Simulation summary

GFN1-xTB (tight binding) gives GaAl4AsP4 in I-4 a stiffness matrix element C44 of 47.72 GPa, an ω_max(Γ) of the simulation cell of 400.8 1/cm, an enthalpy of mixing ΔH_mix from the I-4 end members GaAl4As5 and GaAl4P5 of -19.36 meV/atom, a ν_VRH of 0.277, a calculated Vickers hardness (empirical relation) of 5.503 GPa and a speed of sound (longitudinal, polycrystalline) of 6.388 km/s.
MACE-MPA-0+D3(BJ) (machine-learned potential) gives ilmenite-type sodium metaniobate in R-3 a stiffness matrix element C44 of 27.42 GPa, a ν_VRH of 0.281, a speed of sound (longitudinal, polycrystalline) of 5.520 km/s, a transverse sound velocity v_t of the polycrystalline aggregate of 3.049 km/s and an elastic Debye temperature θ_D of 430.0 K.
MACE-MPA-0 (machine-learned potential) predicts that ordered AlP0.5As0.5 in R-3m has a stiffness matrix element C44 of 49.10 GPa.
PET-MAD-S 1.6+D3(BJ) (machine-learned potential) predicts that ScInAl2N4 in R-3m has a stiffness matrix element C44 of 146.0 GPa, a ν_VRH of 0.222, a speed of sound (longitudinal, polycrystalline) of 8.872 km/s, a transverse sound velocity v_t of the polycrystalline aggregate of 5.304 km/s and an elastic Debye temperature θ_D of 812.3 K.
MACE-MPA-0 (machine-learned potential) predicts that Y2ScAlN4 in R3m has a stiffness matrix element C44 of 110.1 GPa, a ν_VRH of 0.261, a speed of sound (longitudinal, polycrystalline) of 7.958 km/s, a transverse sound velocity v_t of the polycrystalline aggregate of 4.524 km/s and an elastic Debye temperature θ_D of 647.2 K.
PET-OMat-S (machine-learned potential) predicts that Cu6GaSn in P-6m2 has a stiffness matrix element C44 of 49.37 GPa, a ν_VRH of 0.341, a speed of sound (longitudinal, polycrystalline) of 4.371 km/s, a transverse sound velocity v_t of the polycrystalline aggregate of 2.147 km/s and an elastic Debye temperature θ_D of 301.2 K.
PET-OMat-S (machine-learned potential) predicts that Cs2PbCdBr6 in P4/mmm has a stiffness matrix element C44 of 5.37 GPa and an ω_max(Γ) of the simulation cell of 156.7 1/cm.
PET-OMAD-S (machine-learned potential) gives VTaC2 in P4/mmm a stiffness matrix element C44 of 123.4 GPa.
PBE+D3(BJ) gives 1T-HfSe2 in P-3m1 a stiffness matrix element C44 of 14.24 GPa and a ν_VRH of 0.203.
PET-MAD-S 1.6 (machine-learned potential) gives SrHfSbBi in R3m a stiffness matrix element C44 of 43.80 GPa, a ν_VRH of 0.243, a speed of sound (longitudinal, polycrystalline) of 3.432 km/s, a transverse sound velocity v_t of the polycrystalline aggregate of 2.000 km/s and an elastic Debye temperature θ_D of 210.2 K.
PET-OMat-S (machine-learned potential) predicts that ordered NiP0.5As0.5 in P-6m2 has a stiffness matrix element C44 of 54.83 GPa, a ν_VRH of 0.355, a speed of sound (longitudinal, polycrystalline) of 5.576 km/s, a transverse sound velocity v_t of the polycrystalline aggregate of 2.645 km/s and an elastic Debye temperature θ_D of 372.7 K.
PET-OMat-S (machine-learned potential) predicts that Fe7CoNi6 in P4/mmm has a stiffness matrix element C44 of 112.5 GPa and a ν_VRH of 0.298.